Calculated properties

PBE+D3(BJ) gives an isolated sheet of monoclinic ZrTi2SnTe8 (P2/m, no. 10) (1 layer) a mean distance to the nearest neighbour of 2.802 Å, a height between the outermost atoms of 3.607 Å, a lattice constant a of 6.731 Å and a lattice constant b of 7.752 Å.
DFT-PBEsol predicts that the (11-20) delafossite AgAlO2 surface (R-3m, no. 166) (8.6 Å film) has a mean distance to the nearest neighbour of 1.896 Å, a distance between the film's outermost nuclei of 7.347 Å and a shortest distance between two atoms of 1.770 Å.
DFT-PBEsol gives the (001) cubic WAl12 surface (Im-3, no. 204) (3.8 Å film) a mean distance to the nearest neighbour of 2.681 Å, a distance between the film's outermost nuclei of 2.727 Å and a shortest distance between two atoms of 2.663 Å.
PBE+D3(BJ) gives a sheet of Ta2WS6 (Cm) (2 layers) a mean distance to the nearest neighbour of 2.429 Å, a height between the outermost atoms of 9.083 Å and a mean spacing of the layers of 5.953 Å.
DFT-PBEsol predicts that the (001) monoclinic Ta6Mo surface (C2/m, no. 12) (21.7 Å film) has a mean distance to the nearest neighbour of 2.754 Å, a distance between the film's outermost nuclei of 20.35 Å and a shortest distance between two atoms of 2.676 Å.
DFT-PBEsol gives the (111) surface of Rb2SbCl6 (Fm-3m) (17.5 Å film) a mean distance to the nearest neighbour of 2.727 Å, a distance between the film's outermost nuclei of 14.56 Å and a shortest distance between two atoms of 2.504 Å.
DFT-PBEsol gives the (001) orthorhombic Sb3N5 surface (Cmcm, no. 63) (10.4 Å film) a mean distance to the nearest neighbour of 2.036 Å, a distance between the film's outermost nuclei of 8.656 Å and a shortest distance between two atoms of 1.933 Å.
DFT (r2SCAN) gives the (100) orthorhombic SrCu2O3 surface (Cmmm, no. 65) (9.8 Å film) a mean distance to the nearest neighbour of 1.992 Å, a distance between the film's outermost nuclei of 7.941 Å and a shortest distance between two atoms of 1.854 Å.
DFT-PBEsol predicts that a (110) film of YPtCd (about 8 Å thick, with Hg for the outermost Cd) has a mean distance to the nearest neighbour of 2.831 Å, a height between the outermost atoms of 5.535 Å and a distance from a replaced site to the nearest atom of the rest of the film of 2.969 Å.
DFT-PBE gives an isolated sheet of Ga4Te3S a mean distance to the nearest neighbour of 2.527 Å, a height between the outermost atoms of 5.134 Å, a lattice constant a of 4.020 Å, a lattice constant b of 6.931 Å, a mean distance from S to its 3 nearest neighbours of 2.439 Å and a mean distance from Te to its 3 nearest neighbours of 2.684 Å.
DFT-PBEsol gives the (11-20) surface of MnFe3 (P-6m2) (7.3 Å film) (remark: doubtful) a mean distance to the nearest neighbour of 2.334 Å, a distance between the film's outermost nuclei of 5.930 Å and a shortest distance between two atoms of 2.289 Å.
DFT-PBE gives the (110) tetragonal WSi2 surface (4.6 Å film) a mean distance to the nearest neighbour of 2.553 Å, a distance between the film's outermost nuclei of 2.453 Å and a shortest distance between two atoms of 2.553 Å.